Computed values

Formula & Symmetry & System & Method & Result & experimental value \\
\hline
hexagonal Gd2O3 & P-3m1 & +5.4% shear strain between [11-20] and [1-100] & PBEsol+SOC & total magnetic moment per atom 2.8 μB/atom & - \\
Cd2ZnTe3 & P3m1 & - & DFT (PBEsol) & density ρ 5.805 g/cm^3; mean NN distance 2.727 Å; a 4.486 Å; c lattice constant 22.09 Å; average nearest-neighbor distance at the 4-coordinate Te site 2.754 Å & - \\
zinc-blende CdSe & F-43m & - & rev-vdW-DF2 & ΔE$_f$ -0.6 eV atom⁻¹ & CdSe (α, P63mc): formation enthalpy -139 kJ/mol, or -0.7203 eV/atom (298.15 K, from vapour pressure at 813-1013 K, Knudsen effusion) \\
S2 Se1 Te1 Ti2 & Cm & 1 GPa & r2SCAN+D3(BJ) & N(E) within ~0.2 eV of E$_F$ 0.272 states/eV per atom & - \\